Crystal; Space group; System; Functional; Remark; Result
CaGeSeO6; P312; -; r2SCAN; -; "max. EO coefficient r_ij 0.35 pm/V; largest EO figure of merit n³r 2.36 pm/V; largest n³r divided by the dielectric constant along the field 0.21 pm/V"
Ir-Al compound IrAl₃; P6₃/mmc; electrons; r²SCAN + SOC; The undoped crystal's own electrons and holes change the coefficient by 10 μV/K or more up to 10²¹ per cm³ at 300 K, up to 10²¹ at 600 K and up to 10²¹ at 900 K, and the second set's often at heavier doping and lower temperature too. Those values hang on the overlap, and on giving electrons and holes the same relaxation time. HSE06 gives these bands no gap; "S (600 K, doping 1e+18 cm⁻³) -7 uV/K; S (600 K, doping 1e+19 cm⁻³) -7 uV/K; S (600 K, doping 1e+20 cm⁻³) -7 uV/K; S (600 K, doping 1e+21 cm⁻³) -6 uV/K"
CaGeF₆; R3̄; holes; HSE06 + SOC; The holes are so heavy that they may hop rather than move in bands, which the calculation assumes; "S (600 K, doping 1e+18 cm⁻³) 968 uV/K; S (600 K, doping 1e+19 cm⁻³) 770 uV/K; S (600 K, doping 1e+20 cm⁻³) 571 uV/K; S (600 K, doping 1e+21 cm⁻³) 373 uV/K"
alpha-TeO2; P41212; at 300 K; r2SCAN; -; "median heat-carrier MFP 19 nm; thermal-conductivity-weighted median phonon group velocity 2.1 km/s; median phonon lifetime (heat-carrying modes) 9.0 ps"